Simulation summary

Q: What does PBEsol give for SnGe2Si3N8 in Pm (+3.6% biaxial strain in the (001) plane, other dimensions held)?
A: The mean in-plane stress, positive in tension is 12.89 GPa.

Task: estimate the PBE result for Al2PAs in C2.
Answer: electron effective mass 0.32 electron masses

Task: estimate the Stillinger-Weber (force field) result for Cd4SSe2Te in P3m1 (+0.75% biaxial strain in the (0001) plane).
Answer: volume 28.7 Å³ per atom

Q: What does HSE06 give for Sn2Ge5Si in P3m1 (+3.38% shear strain between [11-20] and [1-100]) (remark: doubtful: the step to a band edge, which was taken from another method's bands, may not hold here)?
A: The calculated band gap is 0.25 eV.

Task: estimate the PBEsol result for CdSnCu2O4 in Imm2 (remark: not the ground state).
Answer: volume 15.4 Å³ per atom

Task: estimate the SevenNet-l3i5 (machine-learned potential) result for Zr2HfTiO8 in P1 (+1% biaxial strain in the (100) plane).
Answer: energy relative to the unstrained cell 2.329 meV/atom and mean in-plane stress, positive in tension 3.099 GPa

Q: What does r2SCAN give for MnFeNi2 in Pmmm (+2% biaxial strain in the (100) plane)?
A: The density of states within about 0.2 eV of the Fermi level is 0.536 states/eV per atom, the mean Fermi velocity is 4.963 10⁵ m/s, the spin polarisation near the Fermi level is -45.95 % and the largest spin moment on one atom is 3.820 μB.

Task: estimate the r2SCAN result for Ti3CoSi8 in Pm-3m.
Answer: density of states within about 0.4 eV of the Fermi level 0.604 states/eV per atom

Q: What does vdW-DF give for SiPb in P6_3mc (on the lattice of SiIn)?
A: The density of states within about 0.2 eV of the Fermi level is 0.197 states/eV per atom and the mean Fermi velocity is 4.199 10⁵ m/s.

Task: estimate the PBE result for TiTaNbCo9 in Amm2 (-3% uniaxial strain along [001]) (remark: doubtful: the average over energy may be far from the value at the Fermi level itself, and can even change the other way).
Answer: density of states within about 0.4 eV of the Fermi level 1.170 states/eV per atom

Q: What does PBEsol give for a free-standing 2D crystal of HfSnS2Se2 (-1% uniaxial strain in its plane, at right angles to a shortest lattice vector) (remark: doubtful)?
A: The work function is 5.93 eV.

Q: What does PBEsol give for ZrTe2 in P-3m1 (remark: doubtful)?
A: The mean Fermi velocity is 5.397 10⁵ m/s.